| Compound | Symmetry | Method | Minimum optical phonon frequency ω_min at the Γ point (imaginary modes negative) [1/cm] |
|---|---|---|---|
| orthorhombic ScGe3 | Cmcm, No. 63 | SevenNet-l3i5 (machine-learned potential) | 44.14 |
| YZnGa3 | I4mm | PET-OMAD-S (machine-learned potential) | 32.71 |
| tetragonal YTi2Rh2 | I4/mmm, No. 139 | PET-OMAD-S (machine-learned potential) | 108.4 |
| CuAl2AsSe2 | I-4m2 | PET-OMat-S (machine-learned potential) | 65.54 |
| ZrPd2Zn2 | P4/mbm | DFT (PBEsol) | 54.73 |
| monoclinic Au3Sn4 | C2/m, No. 12 | SevenNet-l3i5 (machine-learned potential) | 15.67 |
| monoclinic Pb3S2Te | C2/c, No. 15 | MACE-MPA-0 (machine-learned potential) | -48.82 |
| tetragonal MnCoCdSi | P4mm, No. 99 | DFT (PBEsol) | 110.8 |
| rhombohedral Mg4NiCu2 | R-3m, No. 166 | DFT (PBEsol) | 91.69 |
| W4B3 | C2/m | PET-OMat-S (machine-learned potential) | 129.2 |
| trigonal ScHf2N3 | P-3m1, No. 164 | DFT (PBEsol) | 109.7 |
| tetragonal Ti3WIr2 | P4/mmm, No. 123 | PET-OMat-S (machine-learned potential) | 88.16 |